- stannite Cu2ZnGeS4 (space group I-42m), vanadium on the Cu site, 1 of 10 replaced: BLYP (remark: doubtful: the moment doesn't fit the electron count, so bands are partly filled on this k-mesh) total spin moment ms of the cell 1.039 Bohr magnetons, highest spin moment of any atom 1.114 Bohr magnetons
- H6AsNO4 (space group I-42d), C substituting for N, 1 in 4: GGA-PBEsol total spin moment ms of the cell 1 Bohr magnetons